Computed values

Formula & Space group & Method & Absorption of a small sphere in water (400 to 700 nm) [μm²/μm³] & Absorption of a small sphere in water (700 to 1350 nm) [μm²/μm³] \\
\hline
Ag$_{6}$AuGe & Amm2, orthorhombic & r2SCAN & 19 & 2.6 \\
Sc$_{2}$Mg$_{2}$Cu$_{2}$AgZn & P$\bar{4}$m2, tetragonal & r2SCAN & 27 & 4.9 \\
Ta$_{2}$NiB$_{2}$ & Immm, orthorhombic & r2SCAN & 14 & 5.5 \\
Pd$_{7}$Ga$_{2}$Sn & I4/mmm, tetragonal & r2SCAN & 18 & 4.4 \\